Calculated properties

Cd2ZnS2Se (space group P3m1) (at 1.5 GPa) was studied in PBEsol, where its (V − V_0)/V_0 equals -2.283 %.